First-principles data

Formula & Space group & System & Theory & Computed smallest valence-to-conduction band gap at the same k-point [eV] \\
\hline
K$_{2}$S$_{3}$(100) slab & Cmc2$_{1}$ & 14.3 Å thick & hybrid DFT (HSE06) & 2.512 \\